{"formula": "rhombohedral Mg2IrAl3", "sg": "R-3m", "xc": "LAK", "heat of formation [eV per atom]": -0.46}
{"formula": "CdGaPSe", "sg": "R3m", "xc": "r²SCAN", "volume per atom [Å3/atom]": 24.0}